DFT results

DFT (LDA) predicts that Co2MoVAs4 (space group P-6m2) has a volume of 14.1 Å³/atom.